1. NaScW2O8 (P-3m1): MS0 mean electron mass 1.21 electron masses
2. C12H6S6 (C2/c), on the lattice of C12H6Se6: r²SCAN+D3(BJ)-ATM+SOC mean electron mass 2.29 electron masses
3. SnC2N2Se2 (P-1): vdW-DF mean electron mass 1.26 electron masses
4. C18H24N2O4 (P-1), at 1 GPa: HSE06+D3 (remark: doubtful) mean electron mass 1.11 electron masses
5. Pb3Cd2Se5 (R-3m): optPBE-vdW mean electron mass 0.18 electron masses
6. BaMnBi2O8 (C2/m): r²SCAN (remark: doubtful) mean electron mass 0.46 electron masses
7. C8H9FN2O3 (P-1): r²SCAN+D3(BJ) (remark: doubtful) mean electron mass 4.51 electron masses
8. Zn2Ge3O8 (C2/m): OFR2 mean electron mass 0.26 electron masses
9. beta-tellurium(IV) oxide, ε_biax = -4.5% in the (001) plane, all other strains zero: AK13 mean electron mass 0.55 electron masses
10. HgTl2PbBr4 (C2/m), (100) plane strained biaxially by -1.5%: r²SCAN mean electron mass 0.34 electron masses
11. LuInS3 (Cmc21): BLYP+D3(BJ) mean electron mass 0.67 electron masses
12. C4H9PO4Se (Pc): LDA mean electron mass 3.16 electron masses
13. Zn4ScAlO7 (P63/mmc): r²SCAN mean electron mass 0.32 electron masses
14. KNa2YCl6 (R3): MVS (remark: doubtful) mean electron mass 6.52 electron masses
15. RbCdCO3H (P-6m2), on the lattice of KCdCO3H: vdW-DF-cx mean electron mass 0.34 electron masses
16. carbon diselenide (P4_2/mnm): MS2 mean electron mass 1.37 electron masses
17. InSiTe3, two-dimensional structure, +3% in-plane biaxial strain: HSEsol (remark: doubtful) mean electron mass 0.13 electron masses
18. BaBiAsO6 (P312): mBJ mean electron mass 0.74 electron masses
19. titania(B), under uniaxial strain of +1% in the [100] direction, other dimensions fixed: r²SCAN mean electron mass 2.16 electron masses [lab value: unstrained TiO2 (anatase, I41/amd): electron mass = 1 m_e (approximate)]
20. Zr3HfO8 (Pmm2), +4.5% shear strain between [100] and [010]: r²SCAN mean electron mass 0.84 electron masses
21. LiTaPtZn (F-43m): N12 mean electron mass 0.34 electron masses
22. Li2HSbS4 (P1): GAM (remark: doubtful) mean electron mass 1.03 electron masses
23. cinnabar (mercuric sulfide), +4.5% [1-100]/[11-20] shear strain: HSE06+D3 mean electron mass 0.54 electron masses [lab value: unstrained HgS (sphalerite, F-43m): electron mass = 0.045 m_e]
24. InAlO3 (R3c): rev-vdW-DF2 mean electron mass 0.30 electron masses